formula  symmetry  system  lab value  method  remark  result
TlIn3SbBi3  Amm2, No. 38  -  -  DFT-PBEsol  -  theoretical band gap 0.00 eV
Al5GaSb3As3  Pm, No. 6  -  -  DFT-PBEsol  -  shortest distance from Ga to its first shell of neighbours 2.508 Å; longest distance from Ga to its first shell of neighbours 2.617 Å
HfO2  P42/nmc  -0.8% biaxial strain in the (001) plane  unstrained HfO2 (phase not stated): band gap 5.65 eV (300 K)  PBE0@PBE  -  theoretical band gap 7.19 eV
K3BiCl6  Fm-3m  -  -  DFT (r2SCAN)  -  density 2.527 g/cm³; mean distance to the nearest neighbour 2.970 Å; lattice constant a 11.23 Å; mean distance from the K site to its first shell of neighbours 3.763 Å
WMo3S8  Imm2, No. 44  +1.5% [001] uniaxial strain  -  MACE-MPA-0+D3(BJ) (machine-learned potential)  -  energy relative to the unstrained cell 3.284 meV/atom; uniaxial stress, positive in tension 3.907 GPa
Nb3Sn3C4Ge2  P3m1, No. 156  -  -  PET-OMAD-S (machine-learned potential)  doubtful: it includes the strain energy of another functional's geometry  formation energy 0.47 eV per atom
Cu2AgAu  P4/mmm, No. 123  -  -  revPBE  doubtful: it includes the strain energy of another functional's geometry  formation energy 0.05 eV per atom
4H-Ge  P63/mmc  +3.38% shear strain between [1-100] and [0001]  -  PET-OMat-S (machine-learned potential)  -  lowest optical phonon at the zone centre (negative if imaginary) 48.18 cm⁻¹